Simulation summary

Crystal	Symmetry	Case	Functional	Remark	Result
orthorhombic SnO	Pmn2₁	sheet, 2 layers	r2SCAN+D3(BJ)	-	mean distance to the closest neighbouring atom 2.121 angstrom; thickness d from the bottommost to the topmost atom 8.464 angstrom; mean interlayer distance 5.817 angstrom
monoclinic VScAs₂Br₂	Pm	sheet, 2 layers	PBE+D3(BJ)	-	mean distance to the closest neighbouring atom 2.506 angstrom; thickness d from the bottommost to the topmost atom 9.504 angstrom; mean interlayer distance 6.148 angstrom
WTiO4	I-4m2	(100) surface, 3.9 Å film	PBE	-	mean distance to the closest neighbouring atom 1.867 angstrom; distance between the top and bottom atomic planes of the slab 2.887 angstrom; minimum nearest-neighbour distance 1.789 angstrom
Pb2SnSe3	Immm	(100) surface, 6.4 Å film	r2SCAN	-	mean distance to the closest neighbouring atom 2.899 angstrom; distance between the top and bottom atomic planes of the slab 4.235 angstrom; minimum nearest-neighbour distance 2.765 angstrom
trigonal Sn₂CuAu (101̄0) surface	P3̄m1	11.0 Å film	PBEsol	-	mean distance to the closest neighbouring atom 2.647 angstrom; distance between the top and bottom atomic planes of the slab 9.375 angstrom; minimum nearest-neighbour distance 2.617 angstrom
Ni2Ge	Pnma	(010) surface, 3.8 Å film	PBE	-	mean distance to the closest neighbouring atom 2.420 angstrom; distance between the top and bottom atomic planes of the slab 2.223 angstrom; minimum nearest-neighbour distance 2.381 angstrom
B1 PbTe (001) surface	-	6.6 Å film	PBE	-	mean distance to the closest neighbouring atom 3.026 angstrom; distance between the top and bottom atomic planes of the slab 3.353 angstrom; minimum nearest-neighbour distance 3.026 angstrom
Ni3S2	R32	(0001) surface, 7.0 Å film	PBEsol	-	mean distance to the closest neighbouring atom 2.189 angstrom; distance between the top and bottom atomic planes of the slab 5.926 angstrom; minimum nearest-neighbour distance 2.154 angstrom
rhombohedral Ni₄MgS₆ (0001) surface	R3̄	10.7 Å film	PBEsol	-	mean distance to the closest neighbouring atom 2.236 angstrom; distance between the top and bottom atomic planes of the slab 9.568 angstrom; minimum nearest-neighbour distance 2.170 angstrom
ZrTi2N3	P-3m1	(10-10) surface, 8.0 Å film	PBEsol	-	mean distance to the closest neighbouring atom 2.017 angstrom; distance between the top and bottom atomic planes of the slab 6.770 angstrom; minimum nearest-neighbour distance 1.923 angstrom
ScAlO3	R3c	(11-20) surface, 10.2 Å film	PBE	-	mean distance to the closest neighbouring atom 1.903 angstrom; distance between the top and bottom atomic planes of the slab 9.283 angstrom; minimum nearest-neighbour distance 1.822 angstrom
rhombohedral SnCdP₂ (112̄0) surface	R3m	8.5 Å film	PBE	-	mean distance to the closest neighbouring atom 2.504 angstrom; distance between the top and bottom atomic planes of the slab 7.278 angstrom; minimum nearest-neighbour distance 2.430 angstrom
MgCdZn2S4	R3m	(11-20) surface, 9.8 Å film	PBEsol	-	mean distance to the closest neighbouring atom 2.329 angstrom; distance between the top and bottom atomic planes of the slab 8.554 angstrom; minimum nearest-neighbour distance 2.238 angstrom
ZrTiN	Pmn21	(100) surface, 6.4 Å film	PBE	-	mean distance to the closest neighbouring atom 2.045 angstrom; distance between the top and bottom atomic planes of the slab 4.717 angstrom; minimum nearest-neighbour distance 1.919 angstrom
rock salt YSb (001) surface	-	15.3 Å film	PBEsol	-	mean distance to the closest neighbouring atom 3.020 angstrom; distance between the top and bottom atomic planes of the slab 12.47 angstrom; minimum nearest-neighbour distance 2.966 angstrom
tetragonal Cd (001) surface	I4/mmm	4.3 Å film	r2SCAN	-	mean distance to the closest neighbouring atom 3.059 angstrom; distance between the top and bottom atomic planes of the slab 3.015 angstrom; minimum nearest-neighbour distance 3.015 angstrom
ordered Sn₀.₅Ge₀.₅Te₀.₇₅Se₀.₂₅	-	sheet	PBEsol	-	mean distance to the closest neighbouring atom 2.708 angstrom; thickness d from the bottommost to the topmost atom 3.073 angstrom; length of lattice vector a 8.647 angstrom; cell parameter along the b axis 8.796 angstrom; mean Se–neighbor distance (3 nearest neighbors) 2.634 angstrom; mean Te–neighbor distance (3 nearest neighbors) 2.950 angstrom
Hg2GeO4	Fddd	sheet, 2 layers	PBE+D3(BJ)	-	mean distance to the closest neighbouring atom 1.858 angstrom; thickness d from the bottommost to the topmost atom 5.135 angstrom; mean interlayer distance 3.171 angstrom
C40 TaSi2	P6222	(0001) surface, 4.4 Å film	PBE	-	mean distance to the closest neighbouring atom 2.574 angstrom; distance between the top and bottom atomic planes of the slab 2.404 angstrom; minimum nearest-neighbour distance 2.574 angstrom
orthorhombic Sn₄Pt (001) surface	Ccce	9.6 Å film	r2SCAN	-	mean distance to the closest neighbouring atom 2.685 angstrom; distance between the top and bottom atomic planes of the slab 8.324 angstrom; minimum nearest-neighbour distance 2.639 angstrom
rutile VO2	P42/mnm	(001) surface, 7.0 Å film	PBEsol	-	mean distance to the closest neighbouring atom 1.820 angstrom; distance between the top and bottom atomic planes of the slab 5.593 angstrom; minimum nearest-neighbour distance 1.758 angstrom
hexagonal close-packed Ru (112̄0) surface	-	5.4 Å film	PBE	-	mean distance to the closest neighbouring atom 2.543 angstrom; distance between the top and bottom atomic planes of the slab 3.816 angstrom; minimum nearest-neighbour distance 2.523 angstrom
cubic GaH₃	Fd3̄m	-	PBE	doubtful	mean distance to the closest neighbouring atom 1.754 angstrom; length of lattice vector a 9.315 angstrom; mean Ga–neighbor distance (6 nearest neighbors) 1.754 angstrom
Ga2Te2ClI	P2/m	sheet, 1 layer	PBE+D3(BJ)	-	mean distance to the closest neighbouring atom 2.477 angstrom; thickness d from the bottommost to the topmost atom 5.695 angstrom; length of lattice vector a 4.144 angstrom; cell parameter along the b axis 5.840 angstrom
rock salt MnO (001) surface	Fm3̄m	8.7 Å film	PBEsol	not the ground state	mean distance to the closest neighbouring atom 2.170 angstrom; distance between the top and bottom atomic planes of the slab 6.732 angstrom; minimum nearest-neighbour distance 2.170 angstrom
orthorhombic Mn₂CrSe₃ (100) surface	Immm	5.6 Å film	PBEsol	-	mean distance to the closest neighbouring atom 2.521 angstrom; distance between the top and bottom atomic planes of the slab 3.581 angstrom; minimum nearest-neighbour distance 2.467 angstrom
CoNiGe2	Pmc21	(010) surface, 17.9 Å film	PBE	-	mean distance to the closest neighbouring atom 2.335 angstrom; distance between the top and bottom atomic planes of the slab 16.43 angstrom; minimum nearest-neighbour distance 2.295 angstrom
monoclinic ordered W₀.₄Mo₀.₆ (100) surface	C2/m	6.5 Å film	PBE	-	mean distance to the closest neighbouring atom 2.626 angstrom; distance between the top and bottom atomic planes of the slab 4.880 angstrom; minimum nearest-neighbour distance 2.581 angstrom
epsilon-MoO₃	-	sheet, 3 layers	rev-vdW-DF2	-	mean distance to the closest neighbouring atom 1.769 angstrom; thickness d from the bottommost to the topmost atom 20.61 angstrom; mean interlayer distance 7.155 angstrom
Sr2PtAgAs2	P-6m2	(11-20) surface, 6.5 Å film	PBEsol	-	mean distance to the closest neighbouring atom 2.669 angstrom; distance between the top and bottom atomic planes of the slab 4.845 angstrom; minimum nearest-neighbour distance 2.408 angstrom
wurtzite CuCl (112̄0) surface	P6₃mc	9.3 Å film	PBEsol	-	mean distance to the closest neighbouring atom 2.247 angstrom; distance between the top and bottom atomic planes of the slab 7.663 angstrom; minimum nearest-neighbour distance 2.230 angstrom
trigonal ordered Mg₀.₅Cd₀.₅Te (112̄0) surface	P3m1	9.1 Å film	LDA	-	mean distance to the closest neighbouring atom 2.727 angstrom; distance between the top and bottom atomic planes of the slab 7.254 angstrom; minimum nearest-neighbour distance 2.701 angstrom